r2SCAN+rVV10 on rev-vdW-DF2 geometries predicts that an ordered monolayer of the carboxylic acid C13H26O2 (R-COOH → RCOO* + ½ H2, R = dodecyl) on clean aluminum (111) surface (4.15 molecules per nm², 2 per cell) (remark: not checked against measurements) has a work function of the unfunctionalized surface of 4.15 eV.